DFT (LDA) gives Bi2NbTa in #44 (remark: without LO-TO splitting) a highest-frequency Γ mode without LO–TO splitting of 220 cm-1.

DFT-PBE gives In2SbP in #115 (using the In2AsP cell parameters) (remark: without LO-TO splitting) a highest-frequency Γ mode without LO–TO splitting of 309 cm-1.